Computed values

[EAM (force field)] Fe3CoNi (P4mm), (110) surface, 3.5 Å film: specific surface energy = 1.7 J/m^2